BiGaO4 (P3_121), biaxial ε∥ = +3%, (0001) plane; PBE; volume per atom 17.7 Å3/atom
Al (Fm-3m), started as fcc; r2SCAN; bulk elastic modulus 93 GPa; vs experimental value: bulk modulus 76 GPa (fcc)
PbCdSeTe (R3m), at 2 GPa; PBE (remark: without LO-TO splitting); highest Γ-point phonon frequency 132 1/cm
Ge4S2SeTe (Pm); HSE06@PBE; computed Eg^dir 1.143 eV
SnMn2W (Fm-3m), biaxial ε∥ = +2.4%, (001) plane; PBE (remark: doubtful); DOS within ~0.2 eV of EF 0.334 states/eV per atom
ordered Ta0.25Nb0.75Se2 (P2/m); PBE+D3(BJ); average Se-site bond length (3 nearest neighbors) 2.597 angstrom
GeWS2Te2 (P3m1); SevenNet-0 (machine-learned potential) (remark: doubtful: it includes the strain energy of another functional's geometry); E_form -0.29 eV/atom
cubic SnK2Cl6 (Fm-3m), +1% strain applied along the [111] axis; PET-OMat-S (machine-learned potential); E(ε) − E(0) 0.153 meV atom⁻¹; applied uniaxial stress (σ > 0 for tension) 0.165 GPa
MoTaS4 (P-6m2), biaxial ε∥ = +1%, (0001) plane; PBE+D3(BJ); DOS within ~0.2 eV of EF 0.392 states/eV per atom; E(ε) − E(0) 2.656 meV atom⁻¹; average in-plane stress (tensile positive) 2.588 GPa
ordered Bi2S1.5Te1.5 (P2/m); LDA; E_form -0.29 eV/atom
WZ GaAs; WC; computed energy band gap 0.35 eV; vs experimental value: GaAs (sphalerite, F-43m): band gap 1.43 eV (at Γ)
TlKTeCl6 (P4_2/mmc), under 4.5 GPa pressure; PBE; computed energy band gap 1.95 eV